Simulation summary

Compound, System, Method, Bond length from Nb to oxo [Å], Shortest bond length from Nb to hydroxide [Å], Longest bond length from Nb to hydroxide [Å], Shortest bond length from Nb to water [Å], Longest bond length from Nb to water [Å]
[NbO(OH)₃(H₂O)₂]⁰(aq), "distorted octahedral coordination, spin singlet", B3LYP-D4/C-PCM with no outer waters, 1.738, 1.953, 1.981, 2.306, 2.452